compound & symmetry & method & remark & mixing energy relative to Ti$_{2}$N and Hf$_{2}$N in the P42/mnm structure [meV atom⁻¹] \\
\hline
orthorhombic ordered Hf$_{1.75}$Ti$_{0.25}$N & Imm2 & r2SCAN+SOC & doubtful: the cell and its end members may not have kept one structure & 17.27 \\